Calculated properties

Q: What does PBEsol ΔSCF on r2SCAN+rVV10 geometries give for a C atom (bonded to 2 H, C and Al; C-C 1.54 Å, C-Al 1.98 Å) of intact adsorbed Al(iBu)3 on α-cristobalite SiO2(101) with 4.9 single silanols per nm² (coverage 0.61 per nm²) (remark: its lab check passed, but had no case like this)?
A: The C 1s core-electron binding energy (CEBE) from the adsorbate-free substrate's vacuum level on a scale anchored to one measured line is 288.10 eV.

Q: What does r2SCAN ΔSCF on r2SCAN+rVV10 geometries give for a C atom (in C10H24MoN3; bonded to N and 3 C; one of 2 alike) of the adsorbed product of the step O-H* + Mo(NtBu)2(NMe2)2 → O-Mo(NtBu)2(NMe2)* + HNMe2 on hydroxyl-covered (0001) face of alpha-Al2O3 bearing 15.3 bridged OH groups per square nanometre (adsorbed at a surface density of 0.73 × 10¹⁴ per cm²) (remark: its lab check passed, but had no case like this; the product may have lower forms)?
A: The C 1s core-electron binding energy (CEBE) from the adsorbate-free substrate's vacuum level on a scale anchored to one measured line is 290.50 eV.

Task: estimate the r2SCAN ΔSCF on r2SCAN+rVV10 geometries result for a C atom (bonded to 2 F and C, and to Cu of the surface; one of 2 alike) of intact adsorbed hexafluorobutadiene on bare Cu(111) slab (adsorbed at a surface density of 1.14 × 10¹⁴ per cm²) (remark: its lab check passed, but had no case like this).
Answer: binding energy E_b of the carbon 1s level with respect to the Fermi energy after calibration to one experimental line 287.50 eV

Task: estimate the r2SCAN ΔSCF on r2SCAN+rVV10 geometries result for a C atom (in C6H5S; bonded to 2 C and S, and to Ru of the surface) of reacted PhSH (split into C6H5S (on Ru) and H (on Ru)) on bare Ru(0001) slab (adsorbed at a surface density of 0.99 × 10¹⁴ per cm²) (remark: its lab check passed, but had no case like this; other products may be lower).
Answer: binding energy E_b of the carbon 1s level with respect to the Fermi energy after calibration to one experimental line 284.67 eV

Task: estimate the PBEsol ΔSCF on r2SCAN+rVV10 geometries result for a C atom (bonded to 3 H and Ga, and to Zn of the surface) of intact adsorbed GaMe3 on clean a-InGaZnO4 slab (adsorbed at a surface density of 0.86 × 10¹⁴ per cm²) (remark: its lab check passed, but had no case like this; one small patch, and a learned potential made the glass; at best metastable, as a reacted form is lower).
Answer: C 1s core-electron binding energy (CEBE) from the adsorbate-free substrate's vacuum level on a scale anchored to one measured line 289.60 eV

Task: estimate the HSE06 ΔSCF on r2SCAN+rVV10 geometries result for a C atom (bonded to 2 H and 2 C; C-C 1.52 Å) of gaseous butylphosphonic acid (BuPO3H2) (gas phase, single molecule).
Answer: C 1s CEBE (vs. vacuum, calibrated to one measured line) 290.74 eV and ΔBE(C 1s) vs. gas-phase CH4 (reference C bonded to 4 H) -0.10 eV

Q: What does r2SCAN ΔSCF on r2SCAN+rVV10 geometries give for a C atom (bonded to 2 O and C) of gaseous acetic acid (AcOH) (gas phase, single molecule)?
A: The C 1s CEBE (vs. vacuum, calibrated to one measured line) is 295.26 eV, the ΔBE(C 1s) vs. gas-phase CH4 (reference C bonded to 4 H) is 4.42 eV, the initial-state component of the C 1s binding energy shift with respect to C coordinated by 4 H atoms in gaseous CH4 is 4.39 eV and the final-state term of ΔBE(C 1s) vs. gas-phase CH4 (reference C bonded to 4 H) is 0.03 eV.

Q: What does r2SCAN ΔSCF on r2SCAN+rVV10 geometries give for a C atom (in C8H10O2Ru; bonded to 3 C and Ru; one of 2 alike) of reacted tricarbonyl(2,3-dimethylbutadiene)ruthenium (split into C8H10O2Ru (on Mo and O) and CO (on Mo)) on Mo(110)-(2×1)-O (θ = 1/2, 3-fold hollow sites) (adsorbed at a surface density of 0.89 × 10¹⁴ per cm²) (remark: its lab check passed, but had no case like this; other products may be lower)?
A: The binding energy E_b of the carbon 1s level with respect to the Fermi energy after calibration to one experimental line is 284.86 eV.

Q: What does HSE06 ΔSCF on r2SCAN+rVV10 geometries give for a C atom (bonded to 3 H and N; C-N 1.45 Å) of gaseous N,N'-dimethyl-2,4-pentanediimine (enamine) (Hnacnac) (isolated molecule)?
A: The C 1s CEBE (vs. vacuum, calibrated to one measured line) is 290.67 eV and the ΔBE(C 1s) vs. gas-phase CH4 (reference C bonded to 4 H) is -0.17 eV.

Q: What does PBEsol ΔSCF on r2SCAN+rVV10 geometries give for a C atom (in CH3; bonded to 3 H, and to Ga of the surface) of reacted InMe3 (split into CH3In (on Ga and N), CH3 (on N) and CH3 (on Ga)) on bare GaN(10-10) surface (adsorbed at a surface density of 1.01 × 10¹⁴ per cm²) (remark: its lab check passed, but had no case like this; other products may be lower)?
A: The C 1s core-electron binding energy (CEBE) from the adsorbate-free substrate's vacuum level on a scale anchored to one measured line is 288.37 eV.

Task: estimate the PBEsol ΔSCF on r2SCAN+rVV10 geometries result for a C atom (in C3H9Si; bonded to 3 H and Si; one of 3 alike) of the adsorbed product of the step S-H* + SiMe3(NMe2) → S-SiMe3* + HNMe2 on Ge(100)-(2×1), with one SH and one H on each dimer, and every SH on the same side of the row (coverage 0.78 per nm²) (remark: its lab check passed, but had no case like this; the product may have lower forms).
Answer: C 1s core-electron binding energy (CEBE) from the adsorbate-free substrate's vacuum level on a scale anchored to one measured line 288.90 eV

Q: What does RPBE ΔSCF on r2SCAN+rVV10 geometries give for a C atom (in C3H9Si; bonded to 3 H and Si; one of 3 alike) of reacted SiMe3Cl (split into C3H9Si (on O) and Cl (on Ir)) on Ir(111), with a quarter layer of O in fcc hollows (2×2) (coverage 0.98 per nm²) (remark: its lab check passed, but had no case like this; other products may be lower)?
A: The binding energy E_b of the carbon 1s level with respect to the Fermi energy after calibration to one experimental line is 283.49 eV.

Q: What does r2SCAN ΔSCF on r2SCAN+rVV10 geometries give for a surface C atom (bonded to H and 3 C; level with the surface's top heavy atom; one of 16 alike) of diamond(100)-(2×1), with one H on each dimer atom?
A: The C 1s CEBE (vs. vacuum, calibrated to one measured line) is 288.42 eV, the C 1s chemical shift referenced to the substrate's own C 1s line is 0.12 eV, the C 1s XPS shift due to initial-state effects, measured from the substrate's own peak is -0.07 eV and the C 1s final-state shift vs. the substrate line is 0.19 eV.

Task: estimate the PBEsol ΔSCF on r2SCAN+rVV10 geometries result for a C atom (bonded to H and 2 C; one of 4 alike) of intact adsorbed benzotriazole on hydroxylated (-111) surface of monoclinic HfO2 with 2.3 terminal and 2.3 bridging OH groups per nm² (adsorbed at a surface density of 0.76 × 10¹⁴ per cm²) (remark: its lab check passed, but had no case like this).
Answer: C 1s core-electron binding energy (CEBE) from the adsorbate-free substrate's vacuum level on a scale anchored to one measured line 290.41 eV

Task: estimate the HSE06 ΔSCF on r2SCAN+rVV10 geometries result for a C atom (bonded to 3 H and C; the lower in binding energy of 2 such; one of 2 alike) of gaseous N,N'-diisopropylformamidine (HiPr-fmd) (gas phase, single molecule).
Answer: C 1s CEBE (vs. vacuum, calibrated to one measured line) 289.99 eV and ΔBE(C 1s) vs. gas-phase CH4 (reference C bonded to 4 H) -0.85 eV

Q: What does r2SCAN ΔSCF on r2SCAN+rVV10 geometries give for a C atom (in C2H3O2, which has no bond to the surface; bonded to 3 H and C) of reacted acetic acid (split into C2H3O2 (with no bond to the surface) and H (on N)) on AlN(0001) surface with 3/4 of the topmost Al atoms terminated by NH2 and the remaining 1/4 by NH3 (adsorbed at a surface density of 1.00 × 10¹⁴ per cm²) (remark: its lab check passed, but had no case like this; the slab has an unscreened polarization field; the slab's own field lowers the top's lines by roughly 0.55 eV against the substrate's; other products may be lower)?
A: The C 1s core-electron binding energy (CEBE) from the adsorbate-free substrate's vacuum level on a scale anchored to one measured line is 288.74 eV.